Simulation summary

[r2SCAN+rVV10] film of tantalum disulfide (0001) on Ta3I7(001): shortest distance across the interface = 3.38 angstrom, interface dipole potential step ΔV = 0.717 eV
[r2SCAN+rVV10] film of bcc tungsten(110) on ferroelectric orthorhombic hafnium oxide (110), lattice match 3: shortest distance across the interface = 2.02 angstrom, interface dipole potential step ΔV = 2.15 eV
[r2SCAN+rVV10] film of rhodium silicide (100) on potassium bromide (100): shortest distance across the interface = 2.79 angstrom, interface dipole potential step ΔV = 1.53 eV
[r2SCAN+rVV10] film of β-W(110) on silicon triboride (010): shortest distance across the interface = 2.14 angstrom, interface dipole potential step ΔV = -0.627 eV
[r2SCAN+rVV10] film of iridium oxide (110) on silver sulfate (111): shortest distance across the interface = 2.07 angstrom, interface dipole potential step ΔV = 1.11 eV
[r2SCAN+rVV10] film of tetragonal molybdenum dioxide (100) on SiC2N4(100), lattice match 4: shortest distance across the interface = 1.63 angstrom
[r2SCAN+rVV10] I4/mcm W5Si3(100) on Pnma Sr3GeO(010): shortest distance across the interface = 1.72 angstrom, interface dipole potential step ΔV = 2.04 eV
[r2SCAN+rVV10] film of Ni3Ge(100) on cubic lanthanum aluminate (100): shortest distance across the interface = 1.89 angstrom, interface dipole potential step ΔV = 2.32 eV
[r2SCAN+rVV10] film of rhodium(100) on Bi2TeO6(010): shortest distance across the interface = 2.02 angstrom, interface dipole potential step ΔV = -0.239 eV
[r2SCAN+rVV10] film of SrNb4O6(001) on BaAgP(10-10): shortest distance across the interface = 2.41 angstrom, interface dipole potential step ΔV = -0.698 eV
[r2SCAN+rVV10] film of V2B3(010) on nickel(II) sulfide (10-11), lattice match 3: shortest distance across the interface = 2.00 angstrom
[r2SCAN+rVV10] Fm-3m TiN(100) on F-43m LiZnP(110): shortest distance across the interface = 2.10 angstrom, interface dipole potential step ΔV = -0.572 eV
[r2SCAN+rVV10] film of titanium diselenide (0001) on InGaAs2(100) [zincblende (110)]: shortest distance across the interface = 3.21 angstrom, interface dipole potential step ΔV = 0.425 eV
[r2SCAN+rVV10] film of VTc(100) on bismuth phosphate (10-10): shortest distance across the interface = 1.96 angstrom
[r2SCAN+rVV10] film of Ti5Si4(100) on trigonal lanthanum oxide (0001): shortest distance across the interface = 1.86 angstrom, interface dipole potential step ΔV = 1.14 eV
[r2SCAN+rVV10] Cmcm TiSi2(010) on R-3m CdCN2(01-12): shortest distance across the interface = 2.22 angstrom, interface dipole potential step ΔV = 0.850 eV
[r2SCAN+rVV10] film of cubic lanthanum aluminate (110) on trigonal silica(10-10): shortest distance across the interface = 1.59 angstrom
[r2SCAN+rVV10] film of yttrium diboride (10-11) on AlInAs2(112) [zincblende (110)]: shortest distance across the interface = 2.12 angstrom, interface dipole potential step ΔV = -1.18 eV
[r2SCAN+rVV10] Fm-3m TaN(100) on P63/mmc Zr2N2S(0001), fit 2: shortest distance across the interface = 1.99 angstrom, interface dipole potential step ΔV = -1.25 eV
[r2SCAN+rVV10] film of gold(110) on manganese telluride (0001): shortest distance across the interface = 2.67 angstrom, interface dipole potential step ΔV = -0.254 eV
[r2SCAN+rVV10] film of dinickel silicide (101) on Sb2TeSe2(0001): shortest distance across the interface = 2.46 angstrom, interface dipole potential step ΔV = 0.636 eV
[r2SCAN+rVV10] film of technetium(0001) on aluminum fluoride (0001): shortest distance across the interface = 2.25 angstrom, interface dipole potential step ΔV = -2.21 eV
[r2SCAN+rVV10] F-43m GaSb(100) on F-43m InP(100), fit 2: shortest distance across the interface = 2.39 angstrom, interface dipole potential step ΔV = -0.514 eV
[r2SCAN+rVV10] film of AuSn4(001) on zirconium silicate (100): shortest distance across the interface = 2.25 angstrom, interface dipole potential step ΔV = -0.162 eV
[r2SCAN+rVV10] film of PdCoO2(01-12) on scandium chloride (0001): shortest distance across the interface = 2.91 angstrom, interface dipole potential step ΔV = 0.341 eV
[r2SCAN+rVV10] film of copper diselenide (010) on RbO(011): shortest distance across the interface = 3.42 angstrom, interface dipole potential step ΔV = 3.43 eV
[r2SCAN+rVV10] film of ditantalum silicide (101) on PdP2O6(210): shortest distance across the interface = 2.11 angstrom, interface dipole potential step ΔV = -3.95 eV
[r2SCAN+rVV10] film of barium peroxide (001) on copper niobium selenide (100): shortest distance across the interface = 1.88 angstrom
[r2SCAN+rVV10] P6222 NbSi2(10-11) on P-4m2 InGaSb2(100) [zincblende (110)]: shortest distance across the interface = 2.60 angstrom, interface dipole potential step ΔV = 0.104 eV
[r2SCAN+rVV10] film of scandium antimonide (100) on antimony selenide (101), lattice match 2: shortest distance across the interface = 2.67 angstrom, interface dipole potential step ΔV = -0.449 eV
[r2SCAN+rVV10] Pm-3m ErMg(100) on P4/nmm Ba2OTe(001): shortest distance across the interface = 3.27 angstrom, interface dipole potential step ΔV = 1.21 eV
[r2SCAN+rVV10] film of indium(101) on beryllium aluminate (100): shortest distance across the interface = 2.37 angstrom, interface dipole potential step ΔV = 0.471 eV